Computed values

Calculations on LiYO2 (lithium yttrium oxide) (I41/amd, #141) (keeping the LiInO2 lattice) with LDA yield a calculated band gap of 4.0 eV. With PBE, we obtain for GdYO2 (gadolinium yttrium oxide) (R3m, #160) (under biaxial strain of +2% in the (0001) plane, other dimensions fixed) a calculated band gap of 0.0 eV.